DFT results

a-InGaZnO4 cooled at a rate of 270 × 10¹² K/s, Zn atom (bonded to 4 O; to 5 O without the defect; 2.35 Å from the defect) at an O vacancy (charge 0; the missing O was bonded to 1 In and 3 Zn; nearest metals In at 1.4 Å, Zn at 1.7 Å, Zn at 2.1 Å, Zn at 2.4 Å and Ga at 3.7 Å) by LAK on r2SCAN geometries (remark: such values missed their lab check; a learned potential made the glass) => QCC C_Q for Zn-67 32.5 MHz